Computed values

formula; space group; case; method; remark; result
YPt2In intermetallic; P2_1/m, no. 11; -; PBEsol; -; bulk elastic modulus 130 GPa
6R-TaSe2; R3m; -; PBEsol; -; density of electronic states g(E) within roughly 0.4 eV on either side of the Fermi level 0.564 states/eV per atom
potassium sodium tantalum oxide (KNaTa2O6); P4/mmm, no. 123; -; rSCAN; doubtful: it includes the strain energy of another functional's geometry; ΔHf -2.94 eV/atom
Rh2CoNi5Ag4 intermetallic; P1, no. 1; -; HSE12s; -; net spin moment 0.73 μ_B/atom
palladium nickel germanide (PdNiGe); P4/nmm, no. 129; Ga atom occupying a Ni lattice site, 1 in 8; N12; doubtful: it includes the strain energy of another functional's geometry; ΔE_sub 1.90 eV
calcium carbide (CaC12); P6/mmm, no. 191; freestanding sheet, 3 layers; r2SCAN; -; density of electronic states g(E) within roughly 0.2 eV on either side of the Fermi level 0.183 states/eV per atom
RbCl2F; Cm, no. 8; S atom occupying a F lattice site, 1 in 9; PBEsol; -; "lattice parameter a 8.662 Å; b-axis length 4.640 Å; c-axis lattice parameter 6.706 Å; avg. dopant–NN distance 2.037 Å; ΔV/V (per-atom volumes) 3.467 %"
Sc3AsTe; P21/m; (100) surface, 6.4 Å film; PET-OMat-S (machine-learned potential); -; surface energy σ 0.74 J/m²
Ba2Pt6SiAs; R-3m, no. 166; -; HISS; -; density of electronic states g(E) within roughly 0.2 eV on either side of the Fermi level 0.324 states/eV per atom
ZnAl2O4 spinel; -; Zr atom occupying a Zn lattice site, 1 in 8; PBEsol; doubtful: the moment doesn't fit the electron count, so bands are partly filled on this k-mesh; "total spin moment ms of the cell 1.481 Bohr magnetons; maximum local spin moment 0.556 Bohr magnetons"
Ga5Al3N4P4; Pm, no. 6; neutral P vacancy (site 4 of 4), 32-atom cell, from the pure elements; PBEsol; -; defect formation enthalpy ΔHf 1.51 eV
Ti2Nb5Mo intermetallic; I4/mmm, no. 139; (100) surface, 11.4 Å film; HSE06; doubtful: it includes the strain energy of another functional's geometry; surface energy σ 2.19 J/m²